DFT results

With r²SCAN, we obtain for TbFe5P3 (Pnma) a DOS at the Fermi level of 0.46 per eV per atom. Calculations on SrCdSn2Cl8 (P-1) with r²SCAN+rVV10 yield a distance to the convex hull of 67 meV per atom, a cohesive energy of the solid of 3.36 eV per atom, a D_calc of 3.48 g cm⁻³ and a formation enthalpy with spin-orbit coupling of -1.631 eV per atom. Calculations on Ti4C2ON (R-3m) with r²SCAN yield a Ti 3d orbital occupancy per atom of 2.6, a normalized first moment of the occupied Ti 3d projected density of states about EF of -3.77 eV, a C 2p orbital occupancy per atom of 3.4, a normalized first moment of the occupied C 2p projected density of states about EF of -3.96 eV, an O 2p orbital occupancy per atom of 5.0 and a normalized first moment of the occupied O 2p projected density of states about EF of -6.91 eV. With r²SCAN, we obtain for Zr12ZnAl3 (P4/mmm) a Zr 4d PDOS at EF (states/eV/Zr atom) of 0.91, a Zn 3d PDOS at EF (states/eV/Zn atom) of 0.014 and an Al 3p PDOS at EF (states/eV/Al atom) of 0.19.